According to py-sc-fermi, on r²SCAN's energies with HSE06's band edges, As₄BeCdGe₂ (Pc, monoclinic) (put: acceptor, on: cation, density: saturated, kelvin: 300, level: hse06-edges) (remark: or more) has a log10 of the dissolved acceptor atoms per cm³ of 20.7.